Computed values

Calculations on AlIn3P2AsSb (Pm) with revTPSS yield a mixing enthalpy with respect to Pm In4P2AsSb and Pm Al4P2AsSb of 17.68 meV per atom.